| Crystal | Space group | Case | Method | Remark | net spin moment [μ_B/atom] |
|---|---|---|---|---|---|
| BaVO2S | Pmm2 | +2.25% uniaxial strain along [010] | PBEsol | - | 0.17 |
| Fe2PdPt | Cmmm | - | WC | - | 1.63 |
| rhombohedral FGdO | - | - | LDA | - | 2.33 |
| O6RuSr2Zr | P4/mmm | - | PBEsol | doubtful | 0.05 |